Computed values

Task: estimate the LDA result for HfZrGa2 [#5].
Answer: DOS within ~0.4 eV of EF 0.600 states/eV per atom

Task: estimate the r2SCAN result for the Ga_Ti defect in TiSnS4 [#82] (1 in 5).
Answer: energy of substitution 3.03 eV

Q: What does r2SCAN give for YRhPdZn [F-43m]?
A: The formation energy is -0.70 eV/atom.

Q: What does PBEsol+DMFT give for the (0 0 1) surface of FeAl [#74] (12.2 Å film)?
A: The largest long-lived d-shell local moment in the paramagnetic state is 2.034 μB and the instantaneous d-shell moment (maximum over sites) is 2.402 μB.

Task: estimate the PBEsol result for Co2Ni3As2 [#72].
Answer: formation energy -0.23 eV/atom

Task: estimate the r2SCAN result for the (1 0 0) surface of CdZnSSe [#31] (4.0 Å film).
Answer: EA 3.40 eV

Task: estimate the optPBE-vdW result for the Cd_In defect in Ni3InN [#221] (1 in 8).
Answer: energy of substitution -0.07 eV

Task: estimate the SOGGA result for the (001) surface of Ir2PtGe4 [C2/m] (16.9 Å film).
Answer: DOS within ~0.2 eV of EF 0.429 states/eV per atom